Simulation summary

We ran LDA on the point defect Va_Y^0 in a sheet of Y2GeCl2 (45-atom cell, chemical potentials of the pure elements) (remark: doubtful: it includes the strain energy of another functional's geometry) and found that its E_f is 4.85 eV.

We ran r²SCAN+SOC on the point defect Va_N^0 (site 3 of 6) in MoW5N6 [P3m1, No. 156] (48-atom cell, chemical potentials of the pure elements) (remark: doubtful: it includes the strain energy of another functional's geometry) and found that its E_f is 1.58 eV.